{"formula": "Ni2In-type CoMnSi", "sg": "P6_3/mmc", "xc": "r²SCAN", "interband ε2 at 0.5 eV": 80, "interband ε2 at 0.75 eV": 52, "interband ε2 at 1 eV": 29, "interband ε2 at 1.25 eV": 27, "interband ε2 at 1.5 eV": 32, "interband ε2 at 2 eV": 21}
{"formula": "tetragonal Co2CuSi2", "sg": "P4/mbm", "xc": "r²SCAN", "interband ε2 at 0.5 eV": 56, "interband ε2 at 0.75 eV": 31, "interband ε2 at 1 eV": 23, "interband ε2 at 1.25 eV": 19, "interband ε2 at 1.5 eV": 16, "interband ε2 at 2 eV": 17}